Relaxed structures from a DFT study of the reaction Mo(C6H6)(CO)3* → Mo(CO)3* + C6H6* on Mo(110) precovered with 9.1 NH per nm²

They can include metastable forms and reference structures, such as a clean host or a free molecule. Learned potentials proposed many of the starting structures, and made any amorphous part.

A slab (H16Mo100N16), relaxed in rev-vdW-DF2 with the first 50 atoms held:
132
Lattice="13.6343 0 0 -4.5448 12.8545 0 0 0 25" pbc="T T F"
Mo 0 0 6
Mo 2.727 0 6
Mo 5.454 0 6
Mo 8.181 0 6
Mo 10.907 0 6
Mo -0.909 2.571 6
Mo 1.818 2.571 6
Mo 4.545 2.571 6
Mo 7.272 2.571 6
Mo 9.998 2.571 6
Mo -1.818 5.142 6
Mo 0.909 5.142 6
Mo 3.636 5.142 6
Mo 6.363 5.142 6
Mo 9.089 5.142 6
Mo -2.727 7.713 6
Mo 0 7.713 6
Mo 2.727 7.713 6
Mo 5.454 7.713 6
Mo 8.181 7.713 6
Mo -3.636 10.284 6
Mo -0.909 10.284 6
Mo 1.818 10.284 6
Mo 4.545 10.284 6
Mo 7.272 10.284 6
Mo 0.909 1.286 8.226
Mo 3.636 1.286 8.226
Mo 6.363 1.286 8.226
Mo 9.089 1.286 8.226
Mo 11.816 1.286 8.226
Mo 0 3.856 8.226
Mo 2.727 3.856 8.226
Mo 5.454 3.856 8.226
Mo 8.181 3.856 8.226
Mo 10.907 3.856 8.226
Mo -0.909 6.427 8.226
Mo 1.818 6.427 8.226
Mo 4.545 6.427 8.226
Mo 7.272 6.427 8.226
Mo 9.999 6.427 8.226
Mo -1.818 8.998 8.226
Mo 0.909 8.998 8.226
Mo 3.636 8.998 8.226
Mo 6.363 8.998 8.226
Mo 9.089 8.998 8.226
Mo -2.727 11.569 8.226
Mo 0 11.569 8.226
Mo 2.727 11.569 8.226
Mo 5.454 11.569 8.226
Mo 8.181 11.569 8.226
Mo 5.495 0.008 10.443
Mo 8.195 0.01 10.38
Mo 7.247 2.545 10.419
Mo 4.534 2.57 10.438
Mo 6.272 5.128 10.443
Mo 0.038 0.009 10.46
Mo 2.784 0.009 10.459
Mo 10.91 0.01 10.454
Mo 1.792 2.563 10.458
Mo 9.959 2.555 10.475
Mo 12.673 2.566 10.474
Mo 0.811 5.126 10.453
Mo 3.541 5.126 10.459
Mo 9.01 5.123 10.457
Mo 11.729 5.129 10.47
Mo -2.723 7.719 10.459
Mo -0.008 7.709 10.459
Mo 2.734 7.728 10.476
Mo 5.452 7.716 10.45
Mo 8.17 7.702 10.477
Mo -3.544 10.301 10.452
Mo -0.825 10.301 10.474
Mo 1.892 10.303 10.458
Mo 4.626 10.307 10.45
Mo 7.365 10.306 10.456
Mo 3.684 1.195 12.648
Mo 0.953 1.295 12.611
Mo 6.359 1.261 12.558
Mo 5.434 3.793 12.626
Mo 7.994 3.932 12.636
Mo 5.441 11.635 12.601
Mo 9.085 1.329 12.659
Mo 11.853 1.347 12.689
Mo 2.691 3.859 12.701
Mo 1.404 6.35 12.699
Mo 4.191 6.338 12.693
Mo -1.33 6.373 12.715
Mo 9.579 6.438 12.701
Mo 6.881 6.476 12.662
Mo -1.416 9.025 12.706
Mo 1.321 8.992 12.702
Mo 4.01 8.968 12.657
Mo 6.706 9.105 12.692
Mo 9.492 9.078 12.704
Mo 0.156 11.491 12.743
Mo 2.852 11.576 12.659
Mo 8.215 11.579 12.703
Mo -0.097 3.846 12.791
Mo 10.72 3.921 12.788
Mo -2.638 11.567 12.784
N 2.739 7.652 13.736
N 5.446 7.723 13.729
N 8.149 7.79 13.741
N 0.006 7.676 13.761
N 10.889 7.742 13.766
N 6.737 10.768 13.949
N 2.262 0.454 13.955
N -0.323 2.106 13.97
N 10.444 2.165 13.957
N 1.353 4.715 14.014
N 4.15 4.69 13.959
N -1.474 4.77 14.043
N 9.271 4.827 14.007
N -1.247 10.646 14.016
N 1.595 10.626 14.001
N 9.544 10.719 14.022
H 0.015 7.667 14.792
H 2.772 7.669 14.767
H 5.446 7.72 14.761
H 10.887 7.749 14.796
H 8.109 7.773 14.772
H 2.271 0.465 14.981
H -0.34 2.091 14.996
H 10.393 2.19 14.981
H 1.373 4.718 15.041
H 4.113 4.677 14.984
H 9.205 4.801 15.031
H -1.167 10.65 15.04
H 1.636 10.642 15.026
H 9.523 10.714 15.049
H 6.76 10.771 14.974
H -1.509 4.755 15.07
